DFT results

compound  space group  theory  result
KW<sub>2</sub>O<sub>6</sub>  P4/mmm  DFT-r2SCAN  signed distance to the hull of all other phases (positive above) 35 meV per atom; D(E<sub>F</sub>) 0.15 per eV per atom
CsAsH<sub>2</sub>  Amm2  r2SCAN+rVV10  signed distance to the hull of all other phases (positive above) -22 meV per atom
NaZr3TiN5  C2/m  DFT-r2SCAN  signed distance to the hull of all other phases (positive above) 26 meV per atom; D(E<sub>F</sub>) 0.22 per eV per atom
K<sub>2</sub>NbSbO<sub>6</sub>  R-3m  DFT-r2SCAN  signed distance to the hull of all other phases (positive above) 26 meV per atom